Simulation summary

CsRbHgGeSe₄ (I4̄) | r²SCAN | hole effective mass (harmonic mean over directions) 0.957 mₑ | highest Γ-point phonon frequency of the simulation cell 261.4 cm⁻¹